Within r²SCAN+rVV10, C4H14N2O16Se6Zn2 (space group P-1) is found to have a hole effective mass at 6° from the b axis of 3.2 mₑ and a hole effective mass at 18° from the normal to the bc plane of 8.8 mₑ.

Within r2SCAN meta-GGA, Ca3Gd2Sb3O14 (space group C2/m) is found to have a Gd-projected spin moment magnitude from a calculation with spin-orbit coupling of 6.77 Bohr magnetons and a net spin magnetisation including spin-orbit coupling of 12.95 μB per formula unit.